Simulation summary

o-hafnia (Pca2₁), La-for-Hf substitution neighboring a Si-for-Hf substitution, charge 0, spin 1/2, about C1 symmetry, nucleus: O with 1 Si at 1.70 Å, 1 Hf at 2.23 Å and 1 La at 2.59 Å, 2.09 Å from the atom with the most spin
functional: r2SCAN on HSE06 geometries
remark: a lower, rearranged state exists; the electron may be partly the host's own
¹⁷O quadrupole coupling constant: 6.12 MHz
Voronoi atomic spin population ρ: 0.309 electrons